1. unsupported 8-cation-layer Hf0.5Zr0.5O2 (112) slab cleaved from the tetragonal P42/nmc phase, indexing cell 3.6 × 3.6 × 5.2 Å, alternate-plane Hf/Zr order, adsorbate per face: 3 O as peroxide per 37 Å²: LDA on r2SCAN+rVV10 geometries (remark: not checked against measurements; it may have no barrier to the lower form; rough, as the bare film leaves this phase; only metastable) ΔE per O added as peroxide (from bare film + O2, ΔE < 0 favourable) 0.098 eV
2. Pca2_1 ZrO2 (011) slab in vacuum (8 cation layers), polar axis along c, 1×2 supercell, 1 O²⁻ transferred from the negative to the positive surface per 76 Å²: r2SCAN+rVV10 (remark: not checked against measurements; rough, as the bare film leaves this phase) energy change relative to the bare film per pair of surface charges added (negative = favorable) 2.041 eV
3. Pca2_1 HfO2 (101) slab in vacuum (8 cation layers), biaxially strained by -3%, positive and negative faces capped with OH⁻ and H⁺ respectively, 1 of each per 34 Å² cell, polar axis [001]: PBEsol on r2SCAN+rVV10 geometries (remark: not checked against measurements; rough, as the bare film leaves this phase) ΔE_rxn per pair of charges added to the faces (clean-slab reference, H2O consumed, exothermic if negative) -2.835 eV